Computed values

NbMoN2 (P6_3/mmc, no. 194), neutral Nb on the Mo site (NbMo), calculated in a cell of 32 atoms by DFT (PBE) -> mean density of states in a window of roughly ±0.4 eV centred on EF 0.299 states/eV per atom
RuNiSi4 (P4/mmm, no. 123) by DFT (PBE) -> mean density of states in a window of roughly ±0.4 eV centred on EF 0.343 states/eV per atom
Si3GeSn2 (P3m1, no. 156) by DFT (PBEsol) -> mean density of states in a window of roughly ±0.4 eV centred on EF 0.059 states/eV per atom
Ga4AlZn3 (Imm2) by DFT (PBE) -> mean density of states in a window of roughly ±0.4 eV centred on EF 0.289 states/eV per atom, GaAl–GaZn mixing energy (Aem2 endmembers as reference) -1.717 meV per atom
PdNiZn2 (Pmmm, no. 47) by DFT (PBE) -> mean density of states in a window of roughly ±0.4 eV centred on EF 0.327 states/eV per atom
MnGa4 (Im-3m, no. 229), neutral Mn vacancy (VMn), calculated in a cell of 30 atoms by DFT (PBE) -> mean density of states in a window of roughly ±0.4 eV centred on EF 0.419 states/eV per atom, electron spin polarization in an energy window around EF 7.86 %, net spin magnetic moment per cell 1.929 μB, maximum local spin moment 1.216 μB
molybdenum mononitride (MoN) (P6_3/mmc, no. 194), neutral N vacancy (VN), calculated in a cell of 32 atoms by DFT (PBEsol) (remark: doubtful: the average over energy may be far from the value at the Fermi level itself, and can even change the other way) -> mean density of states in a window of roughly ±0.4 eV centred on EF 0.419 states/eV per atom
HfNbCN (P3m1, no. 156), neutral C vacancy (VC), calculated in a cell of 36 atoms by DFT (PBE) -> mean density of states in a window of roughly ±0.4 eV centred on EF 0.284 states/eV per atom
MoSi2-type Ti2Zn (I4/mmm, no. 139), neutral Zn vacancy (VZn), calculated in a cell of 27 atoms by DFT (PBE) -> mean density of states in a window of roughly ±0.4 eV centred on EF 0.938 states/eV per atom
Nb2AlC MAX phase (P6_3/mmc, no. 194), neutral H interstitial (H_i), calculated in a cell of 32 atoms by DFT (PBE) -> mean density of states in a window of roughly ±0.4 eV centred on EF 0.360 states/eV per atom
Al4Hf2C5 (C2/m, no. 12), Mo dopant on a Hf site (MoHf), 1-in-6 replacement by DFT (PBE) -> mean density of states in a window of roughly ±0.4 eV centred on EF 0.191 states/eV per atom
Ti4GaAl3 (Cmmm, no. 65), neutral Al vacancy (VAl) (next to 2 Al, 2 Ga and 8 Ti), calculated in a cell of 32 atoms by DFT (PBE) -> mean density of states in a window of roughly ±0.4 eV centred on EF 0.874 states/eV per atom
Nb2CN (Imma, no. 74) by DFT (PBEsol) -> mean density of states in a window of roughly ±0.4 eV centred on EF 0.374 states/eV per atom
Zr6NiTe2 (P-62m, no. 189) by revPBE -> mean density of states in a window of roughly ±0.4 eV centred on EF 0.731 states/eV per atom
Na5Cd2As3 (I4/mmm), Ba substituting for Na (11-fold site), 20% Ba by DFT (PBEsol) -> mean density of states in a window of roughly ±0.4 eV centred on EF 0.267 states/eV per atom
VMoB4 (Pmmm, no. 47) by DFT-LDA -> mean density of states in a window of roughly ±0.4 eV centred on EF 0.451 states/eV per atom
Hf3As2S3 (P-62m), Ge substituting for As, 1 in 6 by DFT (PBEsol) -> mean density of states in a window of roughly ±0.4 eV centred on EF 0.239 states/eV per atom
AgTe2Se (I4/mmm, no. 139) by revPBE+D3(BJ) (remark: doubtful) -> mean density of states in a window of roughly ±0.4 eV centred on EF 0.470 states/eV per atom
β-Nb2N (P-31m) by DFT (PBEsol) -> mean density of states in a window of roughly ±0.4 eV centred on EF 0.417 states/eV per atom
HfVH4 (R-3m, no. 166) by DFT (PBE) -> mean density of states in a window of roughly ±0.4 eV centred on EF 0.480 states/eV per atom, electron spin polarization in an energy window around EF 7.45 %, maximum local spin moment 0.765 μB
KNa4Ba (P-6m2, no. 187), neutral Ba on the Na site (BaNa) (site 3 of 3), calculated in a cell of 36 atoms by DFT (PBEsol) -> mean density of states in a window of roughly ±0.4 eV centred on EF 0.798 states/eV per atom
TaMoSe2Te2 (P1, no. 1), Bi dopant on a Se site (BiSe) (site 3 of 4), 1-in-8 replacement by PBE+D3(BJ) -> mean density of states in a window of roughly ±0.4 eV centred on EF 0.546 states/eV per atom
NbMoAl10 (P312, no. 149), neutral Nb on the Al site (NbAl) (site 1 of 5), calculated in a cell of 36 atoms by DFT (PBEsol) -> mean density of states in a window of roughly ±0.4 eV centred on EF 0.335 states/eV per atom
Ni5AuZn6 (Pmmm, no. 47), Pd dopant on a Ni site (PdNi) (next to 4 Ni and 8 Zn), 1-in-10 replacement by DFT (PBE) -> mean density of states in a window of roughly ±0.4 eV centred on EF 0.341 states/eV per atom
Ti4AlN5 (R-3m, no. 166) by DFT (PBEsol) -> mean density of states in a window of roughly ±0.4 eV centred on EF 0.320 states/eV per atom
AlGaB3N2P3 (Cm) by r2SCAN meta-GGA -> mean density of states in a window of roughly ±0.4 eV centred on EF 0.113 states/eV per atom
Pd2Sb2TeSe (P2_1, no. 4) by DFT (PBEsol) -> mean density of states in a window of roughly ±0.4 eV centred on EF 0.418 states/eV per atom, PdSbSe–PdSbTe mixing energy (P213 endmembers as reference) 12.97 meV per atom
WIrO6 (P4/mmm, no. 123), neutral Ir vacancy (VIr), calculated in a cell of 32 atoms by DFT (PBEsol) -> mean density of states in a window of roughly ±0.4 eV centred on EF 0.605 states/eV per atom
NbW2S6, Cl dopant on a S site (ClS) (next to 1 Nb and 2 W) in a sheet, 1-in-30 replacement by GFN1-xTB (tight binding) -> mean density of states in a window of roughly ±0.4 eV centred on EF 0.493 states/eV per atom
SnCSi6 (R3m), neutral Si vacancy (next to 3 Si and 1 Sn), 32-atom cell by DFT (PBE) -> mean density of states in a window of roughly ±0.4 eV centred on EF 0.240 states/eV per atom
GeSiN2 (I-42d, no. 122) by DFT (PBEsol) -> mean density of states in a window of roughly ±0.4 eV centred on EF 0.104 states/eV per atom
SrCuSb (P6_3/mmc, no. 194), As dopant on a Sb site (AsSb), 1-in-8 replacement by DFT (PBEsol) -> mean density of states in a window of roughly ±0.4 eV centred on EF 0.243 states/eV per atom